DFT results

Formula; Case; Method; Remark; Reacting H···Cl separation at the transition state [Å]; Reacting Mo···O separation at the transition state [Å]; Reacting O···H separation at the transition state [Å]; Reacting Mo···Cl separation at the transition state [Å]
amorphous SiO2 with 4.1 OH per 100 Å² of surface; "reaction O-H* + MoO2Cl2 → O-MoO2Cl* + HCl at a full inhibitor layer of methanesulfonic acid (bound by MeSO3H + OH* → CH3SO3* + H2O; 3.4 per nm²), 1.45 nm² supercell"; r2SCAN+rVV10; "one patch of a glass that a learned potential made; the slab has a lower form"; 1.42; 2.08; 1.40; 2.68
amorphous Al2O3 with 7.2 OH per nm²; "reaction O-H* + MoCl5 → O-MoCl4* + HCl at a full inhibitor layer of CF3COOH (bound by CF3COOH + OH* → C2O2F3* + H2O; 3.6 per nm²), 1.11 nm² cell"; r2SCAN+rVV10; "one patch of a glass that a learned potential made; the slab has a lower form"; 1.47; 2.01; 1.36; 2.69